Calculated properties

[r2SCAN+rVV10] chalcopyrite AgInSe2 (space group I-42d, tetragonal): net magnetic moment μ = 0.00 μB per atom
[HSE06] low-temperature Li3AsO4: net magnetic moment μ = 0.00 μB per atom
[r²SCAN] cubic Ti3InC4(111) surface (space group Pm-3m, cubic): surface energy γ = 1.06 J m⁻²
[r²SCAN] triclinic Cu4Au3Al2(1-11) surface (space group P-1, triclinic): WF = 4.84 eV
[r²SCAN] tetragonal Mg3HfIr4(100) surface (space group P4/mmm, tetragonal): surface energy γ = 2.14 J m⁻²
[r2SCAN+rVV10] BiIn2Te3 (space group P-3m1): cell volume per atom = 31.7 Å³/atom
[r²SCAN] ScHfSb (space group I4/mmm), (001) surface: WF = 2.84 eV
[r²SCAN] monoclinic ScTi2O5(31-4) surface (space group C2/c, monoclinic): surface energy γ = 1.26 J m⁻²
[r²SCAN] cubic ordered Hf0.5Zr0.5W2(110) surface (space group F-43m, cubic): surface energy γ = 3.26 J m⁻²
[r²SCAN] tetragonal HgAl2Te4 (space group I-4, tetragonal): theoretical smallest direct gap = 1.54 eV
[G0W0@r2SCAN, before the exciton] Zn2PN3 (space group Cmc21): theoretical QP gap Eg (G₀W₀, no e–h interaction) = 4.40 eV
[r²SCAN] MgZrO3 (space group R3c) (remark: without LO-TO splitting): highest phonon wavenumber at q = 0 (without LO–TO splitting) = 739 cm^-1
[Boltzmann equation in r2SCAN] CaGe2O5 (space group P-1): r2SCAN BTE coherent share of κ_lat at room temperature = 6.93 %, κph anisotropy ratio (max/min, 300 K, r2SCAN-BTE) = 1.41, r2SCAN phonon thermal conductivity κph in the direction of poorest heat conduction at room temperature = 6.40 W/m-K, average phonon linewidth-to-frequency ratio at room temperature from the Boltzmann transport equation with r2SCAN = 1.69 %, κl,avg (300 K, phonon BTE, r2SCAN) = 7.56 W/m-K
[HSE06] triclinic Na2HfSi2O7 (space group P-1, triclinic), temperature: 300: largest eigenvalue of the κl tensor at room temperature (HSE06 + BTE) = 2.44 W/m-K, orientation-averaged phonon thermal conductivity at room temperature excluding phonon-isotope scattering (BTE with the HSE06 hybrid functional) = 2.20 W/m-K, 4-phonon scattering normalised by total scattering for heat-transporting modes at room temperature (phonon Boltzmann equation, HSE06 hybrid DFT) = 16.4 %, κ-weighted median phonon MFP (HSE06, BTE, 300 K) = 12.9 nm, lattice contribution to the a-axis thermal conductivity at room temperature (HSE06 + BTE) = 2.35 W/m-K, phononic thermal conductivity κph parallel to the crystallographic b axis at room temperature from the BTE at the HSE06 level = 2.01 W/m-K
[strained cells' stresses (r2SCAN)] trigonal SrZn2N2 (space group P-3m1, trigonal): longitudinal modulus CL as entered in AMSET = 233 GPa
[r²SCAN] delafossite CuRhO2 (space group R-3m): modulus of elasticity in shear = 49 GPa, tensile modulus = 134 GPa